* HfTa2NbC4(11-20) surface in #160, t_film = 4.8 Å: DFT (LDA) WF 4.04 eV